[GGA-PBEsol] HgZn7S6Te2 in P3m1, No. 156, neutral zinc vacancy defect (site 1 of 7), 48 atoms per supercell: mean outward shift of the defect site's first shell of neighbours = -0.056 Å, largest shift of a host atom = 0.259 Å
[GGA-PBE] MgZn2O3 in P3m1, No. 156, neutral magnesium vacancy defect, in-plane biaxial strain of +0.75%, (0001) orientation (pseudocubic {111}), 24-atom simulation cell: mean outward shift of the defect site's first shell of neighbours = 0.233 Å, largest shift of a host atom = 0.247 Å